Computed values

At the optB88-vdW//rev-vdW-DF2 level, the elementary step NH₃(ad) → NH₂(ad) + H(ad) on acac-modified Mo(110) (ligand density 2.3 nm⁻²) (1.75 nm² cell, acac: acetylacetonate) (remark: the same calculation in rev-vdW-DF2 missed its lab check on clean surfaces' barriers; the layer has a lower arrangement that the search missed; any barrier to entering the layer is left out) shows an E_TS − E(gas-phase reactant) of -0.06 eV.

According to r2SCAN+rVV10//rev-vdW-DF2, the reaction AlH3(N(CH3)3)* → AlH3* + N(CH3)3* on Rh(111) precovered with 9.9 F per nm² (1.01 nm² cell) (remark: the same calculation in rev-vdW-DF2 missed its lab check on clean surfaces' barriers; the energy of spin polarization is rev-vdW-DF2's; any barrier to entering the layer is left out; the slab's lower magnetic state isn't used) has an E_TS − E(gas-phase reactant) of -1.74 eV.

According to optB88-vdW//rev-vdW-DF2, the reaction O2* → 2 O* on Ru(10-15) precovered with 1.2 dmpd per nm² (1.69 nm² cell, dmpd: 2,4-dimethylpentadienyl) (remark: the same calculation in rev-vdW-DF2 missed its lab check on clean surfaces' barriers; any barrier to entering the layer is left out) has an E_TS − E(gas-phase reactant) of -3.01 eV.

At the RPBE//rev-vdW-DF2 level, the reaction Ir(CH2CHCHCH2)(Cp)* → Ir(cyclo[CCHCHCHCH])(CH2CHCHCH2)* + H* on Ir(211) precovered with 7.7 CO per nm² (1.82 nm² cell) shows an E_TS − E(gas-phase reactant) of 1.86 eV and a coverage-induced shift of the transition-state energy from its clean-surface value, both relative to the gas phase of 3.35 eV.

At the RPBE//rev-vdW-DF2 level, the reaction TiCpCl3* → TiCpCl2* + Cl* on Si-terminated C54-TiSi2(111) precovered with 7.3 CH3 per nm² (1.36 nm² cell) (remark: the barrier may be too high, as the path starts above the reactants' lowest state; the surface itself rearranges; counts from the reactant's rearranged layer; the top may be too high, as its layer is in a higher form than the reactant's; may include a further rebuilding of the surface) shows an E_TS − E(gas-phase reactant) of 2.39 eV.

According to rev-vdW-DF2, the reaction Al(CH3CH(CH2)CH3)3* → Al(CH3CH(CH2)CH3)2* + CH3CH(CH2)CH3* on Al-terminated RuAl(100) precovered with 1.2 chd per nm² (1.61 nm² cell, chd: 1,3-cyclohexadiene) (remark: this method missed its lab check on clean surfaces' barriers; the path may rise further; any barrier to entering the layer is left out; only an estimate, as no saddle converged) has an E_TS − E(gas-phase reactant) of -0.95 eV.